Simulation summary

Formula & Symmetry & System & Theory & Remark & Result \\
\hline
HfSnSe2Te2 & - & sheet, +4% uniaxial strain in its plane, at right angles to a shortest lattice vector & PET-OMat-S (machine-learned potential) & - & ΔE vs. the undeformed cell 3.030 meV atom⁻¹; 2D uniaxial stress σ (positive in tension) 0.451 N/m \\
ZrO2 & Pca21 & -2.4% biaxial strain in the (100) plane & PET-OMat-S (machine-learned potential) & - & ΔE vs. the undeformed cell 16.57 meV atom⁻¹; mean in-plane stress σ$_∥$ (positive = tensile) -9.416 GPa \\
tellurium monoiodide & - & two-dimensional (2D) nanosheet, +0.75% biaxial strain in its plane & PET-MAD-S 1.6 (machine-learned potential) & - & ΔE vs. the undeformed cell 0.320 meV atom⁻¹; mean in-plane 2D stress (positive = tensile) 0.129 N/m \\
InGa$_3$P$_4$ & R3m & +2.4% uniaxial strain along [1-100], other dimensions held & GFN1-xTB (tight binding) & - & ΔE vs. the undeformed cell 4.907 meV atom⁻¹; uniaxial stress (tension positive) 2.776 GPa \\
GaAl2N3 & P3m1 & +1% biaxial strain in the (0001) plane & CHGNet 0.3.0 (machine-learned potential) & - & ΔE vs. the undeformed cell 2.536 meV atom⁻¹; mean in-plane stress σ$_∥$ (positive = tensile) 3.453 GPa \\
NaNbS$_2$ & P6$_3$/mmc & +3% biaxial strain in the (11-20) plane & DFT (PBEsol) & - & ΔE vs. the undeformed cell 16.00 meV atom⁻¹; mean in-plane stress σ$_∥$ (positive = tensile) 4.696 GPa \\
trigonal tellurium & P3$_1$21 & +2.4% biaxial strain in the (0001) plane & r²SCAN+D3(BJ)-ATM & - & ΔE vs. the undeformed cell 2.508 meV atom⁻¹; mean in-plane stress σ$_∥$ (positive = tensile) 0.446 GPa \\
molybdenum & - & +1.6% biaxial strain in the (001) plane & PET-OMAD-S (machine-learned potential) & - & ΔE vs. the undeformed cell 10.91 meV atom⁻¹; mean in-plane stress σ$_∥$ (positive = tensile) 7.005 GPa \\
Cd$_4$Te$_3$Se & P$\bar{4}$3m & +1% biaxial strain in the (111) plane, other dimensions held & DFT (PBE) & - & ΔE vs. the undeformed cell 1.394 meV atom⁻¹; mean in-plane stress σ$_∥$ (positive = tensile) 0.835 GPa \\
B1 zinc oxide & - & +1.6% biaxial strain in the (001) plane, other dimensions held & PET-OMat-S (machine-learned potential) & - & ΔE vs. the undeformed cell 5.321 meV atom⁻¹; mean in-plane stress σ$_∥$ (positive = tensile) 5.036 GPa \\
In$_2$Ga$_2$Se$_3$Te & P3m1 & +1.12% shear strain between [11-20] and [1-100] & PBE+D3(BJ) & - & ΔE vs. the undeformed cell 0.168 meV atom⁻¹; shearing stress (τ) 0.227 GPa \\
HfZrTi$_2$O$_8$ & Pm & -1.5% uniaxial strain along [010] & MACE-MPA-0 (machine-learned potential) & - & ΔE vs. the undeformed cell 1.040 meV atom⁻¹; uniaxial stress (tension positive) -2.036 GPa \\
cubic barium titanate & Pm$\bar{3}$m & +2% uniaxial strain along [001] & PET-MAD-S 1.6+D3(BJ) (machine-learned potential) & - & ΔE vs. the undeformed cell 3.824 meV atom⁻¹; uniaxial stress (tension positive) 4.747 GPa \\
MgCu$_2$ & I4/mmm & -3% uniaxial strain along [100] & WC & doubtful & ΔE vs. the undeformed cell 0.591 meV atom⁻¹ \\
Co$_6$PtNi & P$\bar{6}$m2 & +1% uniaxial strain along [11-20] & EAM (force field) & - & ΔE vs. the undeformed cell 0.516 meV atom⁻¹; uniaxial stress (tension positive) 1.459 GPa \\
Nb$_3$AsP$_2$ & Cm & +1.5% biaxial strain in the (001) plane & PET-MAD-S 1.6 (machine-learned potential) & - & ΔE vs. the undeformed cell 6.086 meV atom⁻¹; mean in-plane stress σ$_∥$ (positive = tensile) 3.950 GPa \\